Computed values

Task: estimate the r²SCAN result for an In atom (neighbours O at 2.07, 2.10, 2.14, 2.19 and 2.27 Å; nearest metal Zn at 3.02 Å; 4.21 Å from the defect) at an O vacancy (charge +1; the missing O was bonded to 1 In, 1 Ga and 1 Zn; nearest metals In at 1.8 Å, Ga at 2.2 Å, Zn at 2.2 Å, Zn at 2.8 Å and Ga at 3.0 Å) in amorphous InGaZnO4 (cooled at 3 K/ps) (remark: not checked against measurements; a learned potential made the glass; it may ionize in a larger cell; this method's Ga and In couplings were 30 to 70% too small in two measured radicals; the isotropic part lacks core polarization; this form is never the stable one in HSE06).
Answer: isotropic ¹¹⁵In hyperfine coupling 158 MHz, principal ¹¹⁵In hyperfine value (smallest in size) 157 MHz, principal ¹¹⁵In hyperfine value (middle in size) 157 MHz and principal ¹¹⁵In hyperfine value (largest in size) 159 MHz